molecule of N₂ occupying an interstice in an amorphous oxide of In and Zn in the atomic ratio 5:1 | HSE06 hybrid DFT (remark: a learned potential made the glass; not checked against measurements; a lower hop is often missed; one hop doesn't show how mobile it is) | spread (1σ) over sites adjacent to voids in the lowest barrier for an elementary N₂ diffusion step at charge 0: 0.84 eV
molecular O₂ at an interstitial site in a-InGaZnO₄ generated with a cooling rate of 270 K/ps | r2SCAN meta-GGA (remark: a learned potential made the glass; not checked against measurements; it may sooner change its charge at most sites; a lower hop is often missed; one hop doesn't show how mobile it is) | spread (1σ) over sites adjacent to voids in the lowest barrier for an elementary O₂ diffusion step at charge 0: 1.31 eV